{"compound": "B2CTe", "space_group": "R3m, no. 160", "system": "ultrathin sheet, 4-layer stack", "method": "DFT-LDA", "remark": "doubtful", "work function [eV]": 4.58}
{"compound": "Sn5Ba", "system": "film with its surfaces parallel to the (11-20) planes, approx. thickness 8 Å, Au instead of the outermost Sn", "method": "DFT (PBEsol)", "calculated band gap [eV]": 0.00}
{"compound": "ThCo2Si2", "space_group": "I4/mmm", "system": "(100) surface, 6.0 Å film", "method": "rVV10", "remark": "doubtful: it includes the strain energy of another functional's geometry", "surface energy [J/m²]": 1.98}
{"compound": "ordered Fe6PtSi0.5Ge0.5", "space_group": "I4/mmm, no. 139", "method": "DFT (PBE)", "density of states within about 0.4 eV of the Fermi level [states/eV per atom]": 0.854, "spin polarisation near the Fermi level [%]": -32.06, "largest spin moment on one atom [μB]": 2.671, "energy of mixing from Fe6PtGe and Fe6PtSi in the P4/mmm structure [meV/atom]": 0.919}
{"compound": "zirconium(IV) oxide (ZrO2)", "space_group": "C2/m, no. 12", "system": "(1 0 0) slab, 6.3 Å thick film", "method": "DFT (r2SCAN)", "mean distance to the nearest neighbour [Å]": 2.005, "distance between the film's outermost nuclei [Å]": 4.362, "shortest distance between two atoms [Å]": 1.955}
{"compound": "ordered Mg0.25Cd0.25Zn0.5S", "space_group": "Cm, no. 8", "system": "(0 1 0) slab, 3.9 Å thick film", "method": "DFT-LDA", "ionization energy [eV]": 6.58}
{"compound": "Cd6Se5Te", "space_group": "P1", "system": "neutral Se vacancy (site 5 of 5), 24-atom cell, from the pure elements", "method": "DFT (PBE)", "remark": "doubtful: it includes the strain energy of another functional's geometry", "formation energy [eV]": 2.61}
{"compound": "InAlAsSb", "space_group": "P3m1", "system": "(11-20) surface, 6.4 Å film", "method": "DFT (PBE)", "calculated band gap [eV]": 0.45}